DFT results

PBEsol gives Li2Sn (Fm-3m) a density of states within about 0.2 eV of the Fermi level of 0.646 states/eV per atom, a mean Fermi velocity of 6.537 10⁵ m/s, a Drude plasma energy (mean over directions) of 5.782 eV and a resistivity times mean free path, ρλ (mean over directions) of 10.18 10⁻¹⁶ Ω m².
PBE predicts that Ni4Ta5P4 (No. 87) has a formation energy of -0.79 eV/atom.
PBE predicts that WZrGe2Si2 (Amm2) (on the lattice of WMoGe2Si2) has a density of states within about 0.4 eV of the Fermi level of 0.322 states/eV per atom.
PBEsol predicts that an atomically thin sheet of gallium(II) sulfide (uniaxially strained by +0.8% along a shortest lattice vector) has an ionization potential of 6.22 eV.
PBEsol predicts that SnSi3O8 (No. 10) (under biaxial strain of -1.6% in the (001) plane) has a volume of 8.7 Å³/atom.
PBEsol predicts that Ni3Pd2CoFe2 (No. 12) (under biaxial strain of +1.6% in the (010) plane) (remark: doubtful) has a mean in-plane stress, positive in tension of 6.667 GPa.
PBE+D3 gives barium selenite (No. 11) a computed smallest direct gap of 3.804 eV.
MACE-MPA-0 (machine-learned potential) predicts that Ga2PAs (No. 8) (-1.6% [001] uniaxial strain) has a volume of 22.2 Å³/atom.
PBE gives Al3IrCoNi (No. 99) a density of states within about 0.2 eV of the Fermi level of 0.372 states/eV per atom, a spin polarisation near the Fermi level of 24.62 % and a largest spin moment on one atom of 0.551 μB.
r2SCAN predicts that BaSrMgTeO6 (F-43m) has a volume of 13.0 Å³/atom.
PBEsol gives platinum an elastic constant C44 of 80.26 GPa. Experiment gives it a C44 of 76.5 GPa (fcc).
LDA gives Nb3TaN4 (No. 5) (strained +2.25% in shear between [100] and [001]) (remark: doubtful: the k-points may have missed a band edge, or a crossing of bands) an electron effective mass of 0.50 m_e.
LDA (VWN) predicts that PdNi (No. 166) (at the lattice parameters of NiFe) has a density of states within about 0.2 eV of the Fermi level of 1.505 states/eV per atom, a mean Fermi velocity of 3.334 10⁵ m/s, a spin polarisation near the Fermi level of -57.89 % and a largest spin moment on one atom of 0.675 μB.
SevenNet-0+D3(BJ) (machine-learned potential) gives Ga3InTe2Se2 (No. 156) an elastic constant C44 of 5.42 GPa.
PBEsol gives Al2Ga2P3As (No. 6) (under biaxial strain of +1.2% in the (100) plane) a lattice constant a of 6.716 Å, a lattice constant b of 3.944 Å, a lattice constant c of 6.825 Å, a density of 3.526 g/cm³, a mean distance to the nearest neighbour of 2.380 Å and a shortest distance from Al to its first shell of neighbours of 2.385 Å.
MACE-MPA-0 (machine-learned potential) predicts that NiIr (Pm-3m) (at 1.5 GPa) has a volume of 12.8 Å³/atom.
rSCAN predicts that westerveldite (iron arsenide) has a magnetic moment of 0.00 μB/atom.
PBEsol predicts that Mo2TaNb (No. 225) (under biaxial strain of -2% in the (001) plane) has a density of 12.17 g/cm³, a mean distance to the nearest neighbour of 2.744 Å, a shortest distance from Ta to its first shell of neighbours of 2.744 Å, a longest distance from Ta to its first shell of neighbours of 2.744 Å and a strain normal to the (001) plane of 1.702 %.
rSCAN gives HgSnSeTe (No. 25) (+1.5% [010] uniaxial strain) a volume of 29.3 Å³/atom.
HSE06@PBE gives Ga4TeSe2S (Cm) (-1.2% biaxial strain in the (001) plane) a computed band gap of 0.85 eV.
rev-vdW-DF2 predicts that SnReS2Te2 (No. 187) has a density of 7.288 g/cm³, a mean distance to the nearest neighbour of 2.685 Å, a lattice constant a of 3.636 Å, a lattice constant c of 12.42 Å and a mean distance from the Re site to its 6 nearest neighbours of 2.707 Å.
PBE gives TiHfPb2O6 (No. 25) a computed smallest direct gap of 2.424 eV.
r2SCAN gives an atomically thin sheet of molybdenum ditelluride (remark: without LO-TO splitting) a highest zone-center phonon of 292 cm-1.
PBEsol gives Sc4ZnCdO8 (No. 216) a static dielectric constant of 16.7.
PBEsol gives NbTaLiNaO6 (No. 146) a hole mass (harmonic mean over directions) of 2.250 m_e.
PET-MAD-S 1.6 (machine-learned potential) predicts that AlAgSSe (No. 160) has a volume of 23.4 Å³/atom.
RPBE gives GePbCSn (P3m1) (+3% biaxial strain in the (0001) plane) a density of states within about 0.2 eV of the Fermi level of 0.266 states/eV per atom, an energy relative to the unstrained cell of 14.62 meV/atom and a mean in-plane stress, positive in tension of 2.864 GPa.
BLYP predicts that NiPtFe6 (No. 187) has a density of states within about 0.2 eV of the Fermi level of 1.511 states/eV per atom, a spin polarisation near the Fermi level of 51.03 % and a largest spin moment on one atom of 1.398 μB.
r2SCAN gives thortveitite-type magnesium pyroarsenate a formation energy of -2.09 eV/atom.
r2SCAN gives AlGaNAs (No. 156) (remark: doubtful: it includes the strain energy of another functional's geometry) a formation energy of -0.48 eV/atom.
SevenNet-0 (machine-learned potential) gives PdNi7 (Pmmm) (+0.75% biaxial strain in the (001) plane) an energy relative to the unstrained cell of 1.339 meV/atom and a mean in-plane stress, positive in tension of 2.501 GPa.
r2SCAN predicts that an atomically thin sheet of ZrHf2S2Se4 (uniaxially strained in-plane by +0.75%, normal to a shortest lattice vector) (remark: doubtful) has an ionization potential of 6.11 eV.